| Crystal | Symmetry | System | Theory | Remark | Substitution energy [eV] |
|---|---|---|---|---|---|
| CuCNS | P63mc | O substituting for N, 1 in 8 | PBEsol | - | 0.43 |
| Co3B2O6 | Pnnm | Al substituting for Co (site 1 of 2), 1 in 12 | HSE06 | not the ground state | -1.83 |
| MgZnO2 | Pmc21 | F substituting for O (next to 3 Mg and 1 Zn), 1 in 16 | r2SCAN | - | 0.70 |
| Mg14CuBi | P-6m2 | Mn substituting for Mg (next to 12 Mg), 1 in 28 | HSE06 | - | 0.18 |
| Sc2ZrAlC | P4/mmm | B substituting for C, 1 in 6 | LDA | doubtful: it includes the strain energy of another functional's geometry | 1.42 |
| Mg9Si5 | P63/m | Li_Si (site 2 of 3), 1 in 10 | PBEsol | - | 0.90 |
| Ti5Ge3 | P63/mcm | Ru_Ge, 1 in 12 | PET-MAD-S 1.6 (machine-learned potential) | - | 1.61 |
| Ga3AlP2As2 | Amm2 | Sb_As, 1 in 8 | rev-vdW-DF2 | doubtful: it includes the strain energy of another functional's geometry | 0.82 |
| D019 MoCo3 | P63/mmc | Au_Mo, 1 in 6 | LDA | doubtful: it includes the strain energy of another functional's geometry | 2.49 |
| WTiSi3C5 | P3m1 | B_C (next to 1 Si and 3 Ti), 1 in 20 | optB86b-vdW | doubtful: it includes the strain energy of another functional's geometry | 1.69 |
| MgSc2Ru4Al | P4/mmm | Sn substituting for Al, 1 in 4 | r2SCAN | - | 0.48 |
| Zr2Ti3Si4 | P21/c | Ga substituting for Si (next to 1 Si, 5 Ti and 3 Zr), 1 in 16 | r2SCAN+SOC | doubtful: it includes the strain energy of another functional's geometry | 0.88 |
| TlSe-type InGaSe2 | I4/mcm | Sn substituting for Ga, 1 in 8 | r2SCAN+SOC | doubtful: it includes the strain energy of another functional's geometry | 1.30 |
| Sn2Ge3Si7 | Cm | Al_Ge (next to 2 Ge and 2 Si), 1 in 9 | optB88-vdW | doubtful: it includes the strain energy of another functional's geometry | 0.04 |
| 4H-SnS2 | P63mc | Ca substituting for Sn, 1 in 8 | PET-OMat-S (machine-learned potential) | doubtful: it includes the strain energy of another functional's geometry | -0.07 |
| Ag3NbSe2Te2 | Cmm2 | Zn_Ag (site 2 of 2), 1 in 12 | r2SCAN | - | 0.05 |
| RuIr3 | P63/mmc | Mn_Ru, 1 in 6 | r2SCAN+rVV10 | - | -1.08 |
| Pt2Au2Cu3 | P-1 | Zn substituting for Au, 1 in 8 | BEEF-vdW | doubtful: it includes the strain energy of another functional's geometry | -0.73 |
| hexagonal WSi2 | P6222 | Ge_Si, 1 in 18 | PBEsol | - | 0.79 |
| Sr2CaPt6PdB2 | C2/m | Ag_Pt, 1 in 18 | r2SCAN | - | 1.53 |
| GaAlAs2 | P-3m1 | Si_Ga, 1 in 9 | MACE-MPA-0 (machine-learned potential) | - | 0.40 |
| NbMo3Al2C2 | P3m1 | Ge substituting for Al (next to 6 Al, 3 Mo and 3 Nb), 1 in 8 | PBEsol | - | 0.32 |
| Ag2InBSe4 | I-4 | Tl_In, 1 in 4 | AM05 | doubtful: it includes the strain energy of another functional's geometry | 0.86 |
| B2 WMo | Pm-3m | Ta substituting for W, 1 in 16 | TM | doubtful: it includes the strain energy of another functional's geometry | -0.65 |
| Ag2ZnSiS4 | Pmn21 | B_Si, 1 in 4 | r2SCAN | - | 1.78 |
| ScZrRuIn | P4mm | Hf_Sc, 1 in 8 | r2SCAN | - | 0.54 |
| BiNiF6 | R-3 | Zn substituting for Ni, 1 in 4 | MS0 | doubtful: it includes the strain energy of another functional's geometry | -0.08 |
| KZnSb | P-6m2 | Li_Zn, 1 in 8 | MACE-MPA-0 (machine-learned potential) | - | -0.21 |
| Ga2AlN2As | Imm2 | In_Al, 1 in 5 | PET-MAD-S 1.6 (machine-learned potential) | - | 1.76 |
| orthorhombic perovskite ZnGeO3 | - | Te_Zn, 1 in 8 | HSE06 | doubtful: it includes the strain energy of another functional's geometry | 5.20 |
| Sr3TaAl2O9 | P-3m1 | Si_Al, 1 in 6 | MACE-MPA-0 (machine-learned potential) | - | -1.30 |
| AuGa5Te8 | C2 | I substituting for Te (site 2 of 4), 1 in 16 | PBEsol | doubtful | 0.12 |